First-principles data

According to HSE06 with spin-orbit coupling, hexagonal zinc sulfide has an Eg,dir − Eg (HSE06+SOC) of 0.00 eV and an Eg(HSE06) − Eg(HSE06+SOC) of 0.03 eV.
At the HSE06 with spin-orbit coupling level, ZnInSnN3 (space group Cc) shows an Eg,dir − Eg (HSE06+SOC) of 0.00 eV and an Eg(HSE06) − Eg(HSE06+SOC) of 0.00 eV.